Calculations on a (10-11)-oriented surface of 4H-germanium in P6_3/mmc (H-passivated thin film, t = 7.6 Å) with HSE06 yield a theoretical band gap of 1.80 eV.